Simulation summary

[r²SCAN on HSE06 geometries] diamond cubic Si (Fd-3m), S on Si's site next to Se on Si's site, charge +1, spin 1/2, about C3v symmetry, nucleus: Si with 4 Si at 2.35 to 2.36 Å, 3.86 Å from the atom with the most spin, mean of 3 alike (remark: probably depends on the cell's size; sensitive to the k-mesh; the isotropic part lacks core polarization): isotropic HFCC of ²⁹Si = -14.2 MHz, anisotropic part b of the silicon-29 hyperfine interaction (where A∥ = a + 2b) = -0.52 MHz
[r²SCAN on HSE06 geometries] 4H-silicon carbide, silicon on the carbon site adjacent to a magnesium atom occupying a silicon lattice site, 4H polytype, charge +1, spin 1/2, on the hexagonal site of Si and the quasi-cubic site of C, about Cs symmetry, nucleus: Si with 3 C at 1.87 to 1.90 Å and 1 Si at 2.30 Å, 2.3 Å from the atom with the most spin (remark: this charge is never the stable one; the isotropic part lacks core polarization): isotropic HFCC of ²⁹Si = 10.4 MHz, anisotropic part b of the silicon-29 hyperfine interaction (where A∥ = a + 2b) = 0.55 MHz